{"compound": "gas-phase reaction e + CF → C⁺ + F + 2e", "method": "PBE0-D3(BJ)//ωB97X-D3(BJ)", "remark": "not checked against measurements", "thermochemical threshold energy at 0 K [eV]": 17.25}
{"compound": "the gas-phase dissociative electron attachment e⁻ + WF5(OtBu) → WF4(OtBu) + F⁻", "method": "B2GP-PLYP-D3(BJ)//ωB97X-D3(BJ)", "remark": "not checked against measurements", "thermochemical threshold energy at 0 K [eV]": 1.77}
{"compound": "gas-phase dissociative ionization e⁻ + Si(OMe)4 → Si(OMe)3⁺ + OCH3 + 2 e⁻", "method": "CCSD(T)//ωB97X-D3(BJ)", "remark": "not checked against measurements", "thermochemical threshold energy at 0 K [eV]": 11.45}
{"compound": "the gas-phase ion-pair formation e⁻ + SiHClBr2 → SiHBr2⁺ + Cl⁻ + e⁻", "method": "PBE0-D3(BJ)//ωB97X-D3(BJ)", "remark": "not checked against measurements", "thermochemical threshold energy at 0 K [eV]": 8.70}
{"compound": "the gas-phase ion-pair formation e⁻ + PtOF2 → PtF2⁺ + O⁻ + e⁻", "method": "r2SCAN-D4//ωB97X-D3(BJ)", "remark": "not checked against measurements", "thermochemical threshold energy at 0 K [eV]": 12.77}
{"compound": "gas-phase ion-pair formation e⁻ + Ir(OMe)3 → Ir(OMe)2⁻ + OCH3⁺ (rearranged) + e⁻", "method": "ωB97M-V//ωB97X-D3(BJ)", "remark": "not checked against measurements", "thermochemical threshold energy at 0 K [eV]": 8.08}
{"compound": "electron-induced heterolytic dissociation FeH2(CO)2 → FeH2(CO)⁻ + CO⁺ in the gas phase", "method": "ωB97M-V//ωB97X-D3(BJ)", "remark": "not checked against measurements", "thermochemical threshold energy at 0 K [eV]": 13.77}
{"compound": "gas-phase dissociative ionization e⁻ + Mo(EtCp)2H → Mo(EtCp)2⁺ + H + 2 e⁻", "method": "r2SCAN-D4//ωB97X-D3(BJ)", "remark": "not checked against measurements", "thermochemical threshold energy at 0 K [eV]": 8.30}